Calculated properties

cubic MoPd<sub>12</sub> in Im-3, cubic, neutral antisite Mo on the Pd sublattice, 26-atom supercell, Pd-rich conditions by BEEF-vdW (remark: doubtful: it includes the strain energy of another functional's geometry) => E<sub>f</sub> -0.28 eV
orthorhombic ordered Cs<sub>0.75</sub>Na<sub>0.25</sub>Te in Immm, orthorhombic, (010) surface plane, 16.1 Å slab by PBEsol+D3 (remark: doubtful: it includes the strain energy of another functional's geometry) => specific surface energy 0.40 J m⁻²
hexagonal CaMg<sub>6</sub>Y<sub>2</sub> in P6/mmm, hexagonal by PBEsol => compression modulus 36 GPa
monoclinic Hf<sub>2</sub>Ti<sub>3</sub>Ge<sub>4</sub> in P2<sub>1</sub>/c, monoclinic, (100) surface plane, 12.9 Å slab by optB88-vdW => DOS near E<sub>F</sub> (about ±0.2 eV) 0.754 states/eV per atom